DFT results

## LuPb2(100) surface (space group I4/mmm), 9.6 Å film
vdW-DF2 results
E_vac − EF: 3.31 eV